- vacuum-separated Hf₀.₅Zr₀.₅O₂ (100) slab containing 6 cation planes and constructed from the antipolar orthorhombic structure (space group Pbca), indexed on a 10.0 × 5.2 × 5.1 Å cell, Hf and Zr in alternate planes, at +3% biaxial strain, bare: r2SCAN+rVV10 (remark: not checked against measurements; it may have no barrier to the lower form; only metastable) γ_surf (mean of both faces, relative to the equally strained crystal) 2.03 J/m^2, relative energy (unstrained monoclinic P21/c bulk taken as zero) 692.2 meV per cation, ΔE above the lowest-energy configuration found for the same film 58 meV per cation, abs. face-to-face vacuum-level offset 0.00 eV
- a free-standing (100) film of 6 cation layers cut from antipolar orthorhombic (Pbca) HfO2, indexed on a 10.0 × 5.2 × 5.0 Å cell, with 2 NH3 taken up on each face per 26 Å² cell: r2SCAN+rVV10 (remark: not checked against measurements) γ_surf (mean of both faces, relative to the crystal and free NH3 at 0 K) 0.56 J/m^2, total energy referenced to the bulk monoclinic (P21/c) crystal and isolated NH₃ molecules at T = 0 K 176.5 meV per cation